| Compound | Space group | Method | Remark | Formation enthalpy [eV/atom] |
|---|---|---|---|---|
| SnGe2C | R3m | DFT-LDA | doubtful: it includes the strain energy of another functional's geometry | 0.50 |